Simulation summary

| Compound | Space group | Theory | Refractive index from the HSE06 hybrid functional | Birefringence at the HSE06 level |
|---|---|---|---|---|
| Ta2YO5N | Pna21, no. 33 | HSE06, on the structure from HSEsol, of the electrons alone, at long wavelengths | 2.233 | 0.073 |
| CrTiVO6 | Pc | HSE06, on the structure from r2SCAN+U, of the electrons alone, at long wavelengths | 2.525 | 0.308 |